First-principles data

Task: estimate the SCAN result for Pd2Au3In3 (P-62m).
Answer: electronic density of states near the Fermi level (within about 0.2 eV) 0.209 states/eV per atom